DFT results

VSi2 (space group P6222), 0.2 at.% excess V
functional: RPBE + dilute-defect thermodynamics
remark: the same calculation in r2SCAN missed its lab check on diffusion in compounds; a lower path may exist
Q$_{eff}$ (V vacancy, ∥ c, 300 °C), formation plus migration: 7.70 eV
apparent c-axis diffusion activation energy at 300 °C, Si antisite–vacancy complex mechanism, formation plus migration: 12.18 eV